First-principles data

* amorphous SiO2 with 4.1 OH per nm², Hf atom (in C9H24HfN3; bonded to 3 N, and to O of the surface) of the adsorbed product of the step O-H* + Hf(NEtMe)4 → O-Hf(NEtMe)3* + HNEtMe, coverage 0.69 per nm²: r2SCAN ΔSCF on r2SCAN+rVV10 geometries (remark: its lab check passed, but had no case like this; one small patch, and a learned potential made the glass; the surface is metastable, as it has a lower form; its calibration, in a metal, may not carry over; the product may have lower forms; less sure for a transition metal in a compound) Hf 4f7/2 BE (vs. E_vac of the adsorbate-free surface, one-point calibration to experiment) 21.19 eV
* polar orthorhombic (Pca21) Hf0.5Zr0.5O2, (001) film at -2% biaxial strain, one quasi-random Hf16Zr16O64 cell, uniform polarization reversal through the tetragonal structure: r2SCAN+rVV10 (remark: not checked against measurements) polarization switching barrier 66.3 meV per formula unit, half of the polarisation reversal 2P_s along the c-axis 60.5 μC/cm²
* amorphous InGaZnO4 (a-InGaZnO4), O atom (bonded to 2 In and 1 Zn; 3.85 Å from the defect) at an O vacancy (charge +2; the missing O was bonded to 3 In and 1 Ga; nearest metals In at 2.1 Å, Ga at 2.3 Å, In at 2.5 Å, In at 3.0 Å and Ga at 3.3 Å): r2SCAN meta-GGA (remark: such values missed their lab check; a learned potential made the glass; includes a lasting rearrangement of the glass) ¹⁷O QCC (C_Q) 5.36 MHz, η (EFG) 0.65
* a free-standing (100) film of 6 cation layers cut from polar orthorhombic (Pca21) Hf0.5Zr0.5O2, polar axis c, Hf and Zr in alternate planes, with 2 NH3 taken up on each face per 26 Å² cell: HSE06 on r2SCAN+rVV10 geometries (remark: not checked against measurements; sensitive to the arrangement of H; the k-mesh can miss a band edge) electron affinity (EA) based on the bulk conduction band edge, on the face with positive polarisation charge -0.80 eV, electron affinity from the bulk CBM at the negative polar surface -0.08 eV
* H–In pair (neutral atoms, isolated), lowest-energy electronic solution found, vs. two non-interacting atoms: scalar-relativistic Hartree-Fock (remark: not checked against measurements) E_int at R = 1.2 Å 2.813 eV, E_int at R = 1.3 Å 0.956 eV, E_int at R = 1.4 Å -0.258 eV
* single interstitial Ir atom in a-Ni50Zr50, largest-void insertion with ionic relaxation, mean of the per-site values: RPBE on r2SCAN geometries (remark: not checked against measurements; a learned potential made the glass) solution energy with respect to elemental bulk Ir -1.10 eV, solution energy at the easiest hop's saddle against bulk Ir -0.26 eV
* pristine W(110), tetrakis(tert-butoxo)hafnium adsorbed on a full inhibitor layer of butylphosphonic acid (bound by BuPO3H2 → PC4H10O3* + ½ H2; 5.4 per nm²), A = 1.48 nm² per cell: r2SCAN+rVV10 shortest distance from the molecule's Hf to an inhibitor's H 3.34 Å, precursor Hf height relative to the top of the undisturbed layer (highest heavy atom) 2.9 Å, net Bader charge of the adsorbed molecule 0.02 e
* fragmentation of adsorbed SiF3N(CH3)2 into N(CH3)2 and SiF3 adspecies on Si-terminated Mo3Si(110): harmonic transition-state theory on rev-vdW-DF2 (remark: this method missed its lab check on barriers; DFT didn't follow the whole path) lg(k_fwd/s⁻¹) at 200 °C 7.9, lg(k_fwd/s⁻¹) at 300 °C 8.5, lg(k_fwd/s⁻¹) at 400 °C 8.9, log₁₀(k_−1/s⁻¹), reverse step, per site with θ = 1 for each reacting adsorbate, T = 300 °C 4.6, common logarithm of the reaction probability per molecule striking the surface from the gas at 300 °C -4.1
* perovskite SrTiO3 with 3 Ba for Sr in 4 formula units, lowest arrangement found, (001) film clamped to the lattice of LaNiO3, space group P4mm, pseudocubic axes a ≤ b: DFT-LDA (remark: not checked against measurements; for one orientation of the dopants; omits the quantum motion that keeps real SrTiO3 non-polar; includes local shifts around the defects) mean Ti polar displacement ⟨u_a⟩ 0.000 Å, average polar displacement of Ti along b 0.000 Å, polar displacement parallel to c averaged over titanium sites 0.280 Å
* free-standing (101) slab of polar orthorhombic (Pca21) HfO2 with 8 cation layers, polar direction c, O → 2 Cl exchanges at a density of 1 per 36 Å² per surface, face signs follow the as-cut polarization: LDA on r2SCAN+rVV10 geometries (remark: not checked against measurements) ΔE_bulk of the parent phase relative to the m-phase (P21/c) 48.6 meV per cation
* dissociation of SiI3N(C(CH3)(NCH(CH3)2))(CH(CH3)2)* into SiI2N(C(CH3)(NCH(CH3)2))(CH(CH3)2)* and I* on Ni-terminated δ-Ni2Si(100) (b < a < c setting): rev-vdW-DF2 (remark: further bonds break past the saddle) Si-I bond length in the transition state (breaking bond) 2.77 Å, imaginary frequency of the transition state (magnitude, rigid slab) 45 cm-1, q_Bader(ads) at the TS -0.15 e, ΔE_ZPE‡ for the forward reaction -0.02 eV
* orthorhombic Hf0.5Zr0.5O2(100) on amorphous SiO2, Hf atom (bonded to 1 H at 1.98 Å and 7 O at 2.06 to 2.26 Å; bonded to the added H; 4.0 Å into the orthorhombic Hf0.5Zr0.5O2 from the interface) at interstitial H (charge -1; 4.1 Å into the orthorhombic Hf0.5Zr0.5O2 from the interface) in a stack: r2SCAN ΔSCF on HSE06 geometries (remark: atoms' shifts narrowly missed their lab check; one small model of the interface; the alloy is an ordered stand-in; the frozen core made Hf's shifts 21% too large in test molecules) core-level Hf 4f binding-energy shift (relative to the mean line inside the orthorhombic Hf0.5Zr0.5O2 without the defect) -0.44 eV
* polar orthorhombic (Pca21) ZrO2 with Sr on 3.12% of the cation sites and compensating vacancies on 1.56% of the O sites, (111) film at -1% biaxial strain, one quasi-random Zr31SrO63 cell, single domain, axis 1 the long one and 3 along the polarization as counted from fluorite: r2SCAN+rVV10 (remark: not checked against measurements) elastic constant C44 86 GPa, elastic constant C55 87 GPa, elastic constant C66 118 GPa
* bond scission of adsorbed PF2O that gives PFO* and F* on molybdenum (110): harmonic transition-state theory on rev-vdW-DF2 (remark: this method missed its lab check on barriers) lg(k_fwd/s⁻¹) at 200 °C 8.6, lg(k_fwd/s⁻¹) at 300 °C 9.4, lg(k_fwd/s⁻¹) at 400 °C 10.0, log₁₀(k_−1/s⁻¹), reverse step, per site with θ = 1 for each reacting adsorbate, T = 300 °C 3.3
* ScCuSi in Pnma, No. 62, after r2SCAN structural relaxation, unit cell with b < a < c: r2SCAN meta-GGA ballistic conductance per unit area across the (001) plane 0.244 ×10¹⁵ S/m², ballistic conductance per unit area across the (100) plane 0.156 ×10¹⁵ S/m², ballistic conductance per unit area across the (010) plane 0.246 ×10¹⁵ S/m², ballistic conductance per unit area across the (110) plane 0.229 ×10¹⁵ S/m², ballistic conductance per unit area across the (101) plane 0.208 ×10¹⁵ S/m², ballistic conductance per unit area across the (011) plane 0.241 ×10¹⁵ S/m²
* a-SiO2 with OH:Si = 1:6 (Si36O75H6 cell), reaction Si-OH + HCl → Si-Cl + H2O of one molecule with one Si-OH bond, one site selected for low TS energy, d(Si–O) = 1.61 Å, ∠Si–O–H = 125°, attacked Si with 4 O neighbors, leaving O with 1 H and 1 Si: rev-vdW-DF2 on r2SCAN+rVV10 geometries (remark: the same calculation in r2SCAN+rVV10 missed its lab check on reaction energies; the glass is a bond-switching model) ΔE_r (free gas + empty glass → reacted glass + free gaseous byproduct, < 0 if favorable) 0.36 eV
* [In(H2O)6]³⁺ + CH3S⁻ ⇌ [In(CH3S)(H2O)5]²⁺ + H2O in water, ligand, in any protonation state: methanethiolate: ωB97M-V/SMD//B3LYP-D4 with no outer waters (remark: this method missed its lab check; the method's mean absolute error on like measurements is 8.1 log units) log₁₀ K_bind (25 °C) 25.2, standard molar Gibbs energy of reaction at 25 °C -143.8 kJ/mol
* the gas-phase reaction SbH2Br → SbH + HBr: ωB97M-V//PBE0-D3(BJ) (remark: not checked against measurements) ΔH_rxn at 298 K 159.9 kJ/mol, free energy change ΔG for the reaction at 298 K, 1 bar 124 kJ/mol, free energy change ΔG for the reaction at 500 K, 1 bar 100 kJ/mol, free energy change ΔG for the reaction at 700 K, 1 bar 75 kJ/mol
* AlN(10-10) with all Al on-top sites singly occupied by NH2 and all N on-top sites by H, band of the antisymmetric N-H stretch of weakly hydrogen-bonded NH2 bonded to Al (4 modes per cell) at the reacting site before the step N-H* + Hf(NMe2)4 → N-Hf(NMe2)3* + HNMe2, in-plane cell area of 0.9 nm²: DFT (PBEsol) (remark: not checked against measurements) I_IR per cell (E ⊥ surface) 3.1 km/mol
* SnHI2 + I channel of gas-phase SnHI3 dissociation: CCSD(T)//ωB97X-D3(BJ) (remark: not checked against measurements) ΔE_diss(0 K) 2.46 eV
* monoclinic ZrO2 in P21/c, Li on Zr's site, net spin 1 μB at charge 0 and 0 μB at charge -1: HSE06 + one-dimensional multiphonon theory (remark: such values missed their lab check badly, and real capture can be far faster) σ_n (direct multiphonon, 300 K, q = 0) 4.7e-23 cm², σ_n (direct multiphonon, 150 K, q = 0) 2.6e-24 cm², σ_n (direct multiphonon, 450 K, q = 0) 8.9e-22 cm², direct multiphonon rate coefficient for electron capture at T = 300 K into the defect with initial charge q = 0 3.1e-16 cm³/s, E_σ for electron capture near 300 K, initial charge state q = 0 0.16 eV
* electron-induced heterolytic dissociation Ni(CO)(PH3) → Ni(CO)⁻ + PH3⁺ in the gas phase: ωB97M-V//ωB97X-D3(BJ) (remark: not checked against measurements) thermochemical threshold at 0 K 10.89 eV
* amorphous Al2O3 with 7.2 OH groups/nm², Si atom (bonded to N and 3 C) of intact adsorbed SiMe3(NMe2), coverage 0.90 × 10¹⁴ cm⁻²: r2SCAN ΔSCF on r2SCAN+rVV10 geometries (remark: its lab check passed, but had no case like this; one small patch, and a learned potential made the glass; the surface is metastable, as it has a lower form) Si 2p3/2 BE (vs. E_vac of the adsorbate-free surface, one-point calibration to experiment) 106.32 eV
* gas-phase oxidative addition Ru(cod)(CO)2 + H2 → RuH2(cod)(CO)2, cod: 1,5-cyclooctadiene: PBE0-D3(BJ)//ωB97X-D3(BJ) (remark: the same calculation in ωB97M-V missed its lab check on activation energies) 298 K enthalpy of the transition structure for elementary step 2 of 2 on the singlet PES relative to infinitely separated reactants -58.3 kJ/mol
* reaction Ru(dmbd)(CO)2* → Ru(dmbd)(CO)* + CO* on Ru(0001), dmbd: 2,3-dimethylbutadiene: harmonic transition-state theory on rev-vdW-DF2 (remark: this method missed its lab check on barriers) lg(k_fwd/s⁻¹) at 200 °C 9.2, lg(k_fwd/s⁻¹) at 300 °C 10.1, lg(k_fwd/s⁻¹) at 400 °C 10.7, log₁₀(k_−1/s⁻¹), reverse step, per site with θ = 1 for each reacting adsorbate, T = 300 °C 7.7
* gas-phase Si2H6 activation by Pt(CH3)2(CO) through oxidative addition to yield Pt(SiH3)2(CH3)2(CO): PBE0-D3(BJ)//ωB97X-D3(BJ) (remark: the same calculation in ωB97M-V missed its lab check on transition metals' reaction enthalpies; a species has a lower, rearranged form; the bond is only partly broken in the product) Δ_rH(298 K) -111.6 kJ/mol
* Ag2BiO3 in Pnna, No. 52, r2SCAN-optimized geometry with lattice parameters a < b < c: HSE06 + Boltzmann transport with a constant mean free path (remark: the same calculation in r2SCAN missed its lab check; its Fermi surface is small, so slight doping could change this greatly; so anisotropic that a polycrystal's value can lie far from the mean) 1/(e·abs(mean R_H)) at 295 K 0.0317 ×10²² cm⁻³, Hall mobility μ_H at 295 K per nanometer of mean free path 8.46 cm² V⁻¹ s⁻¹
* bare Ir(111) surface, Hf atom (bonded to 4 Cl, and to 2 Ir of the surface) of intact adsorbed HfCl4, coverage 0.98 × 10¹⁴ cm⁻²: RPBE ΔSCF on r2SCAN+rVV10 geometries (remark: its lab check passed, but had no case like this; its calibration, in a metal, may not carry over; less sure for a transition metal in a compound) Hf 4f7/2 BE (vs. E_F, one-point calibration to experiment) 15.54 eV
* a free neutral Cs atom, lowest spin-unrestricted state found: scalar-relativistic r2SCAN net number of unpaired spins 1, highest occupied orbital energy -2.32 eV
* single C atom inserted into amorphous Ta2N, in one cell, at the highest saddle of the easiest endless path, with nearby atoms Ta 2.01, Ta 2.02, Ta 2.21, Ta 2.25, Ta 2.51 Å away, without zero-point energy: r2SCAN meta-GGA (remark: not checked against measurements; for H in metallic glasses such barriers are mostly above the measured ones; a learned potential made the glass) activation energy of permeation (per atom, from diamond) 0.92 eV, activation energy for diffusion 2.57 eV
* α-Ga2O3, hydrogen interstitial: r2SCAN with HSE06 band edges + a hydrogenic model with r2SCAN's band mass (remark: the host's gap may be too narrow) ε(+/0) − E_v 4.62 eV, E_c − ε(+/0) 0.02 eV
* gaseous RhCl(PF3)2, name: chlorobis(trifluorophosphine)rhodium: binary-encounter-Bethe (BEB) theory on Hartree-Fock orbitals with an ωB97M-V threshold (remark: not checked against measurements; Hartree-Fock's electronic state may differ from DFT's) maximum total electron ionization cross section σ_max 17.4 Å², energy of the electron-impact ionisation cross-section maximum 99 eV